PtCdAg2 intermetallic [P4mm, no. 99] / r²SCAN / ab-plane electron-phonon resistivity at 300 K: 4.079 μΩ cm / c-axis ρ_e-ph at 300 K: 3.640 μΩ cm / λ: 0.173 / electron mean free path at 300 K: 29.23 nm
SrZn3Al4 intermetallic [P4/mmm, no. 123] / r²SCAN / ab-plane electron-phonon resistivity at 300 K: 7.615 μΩ cm / c-axis ρ_e-ph at 300 K: 27.05 μΩ cm / λ: 0.288 / electron mean free path at 300 K: 16.35 nm